compound, symmetry, system, method, result
hcp Ru, P6_3/mmc, "neutral lattice vacancy (V(Ru)), ruthenium chemical potential at its upper limit", DFT (r2SCAN), defect formation energy 2.82 eV
InMg2PN4, Pmn2_1, magnesium vacancy (V(Mg)), hybrid DFT (HSE06), (2-/-) CTL above the VBM 1.57 eV; (2-/-) CTL below the CBM 1.64 eV
lanthanum chromium germanide (LaCrGe3), P6_3/mmc, "(10-11) facet, terminated by half a plane of Cr, with La beneath", DFT (r2SCAN), work function Φ 3.25 eV
Cu2CdSnTe3Se, I-42m, random alloy, hybrid DFT (HSE06), calculated band gap 0.64 eV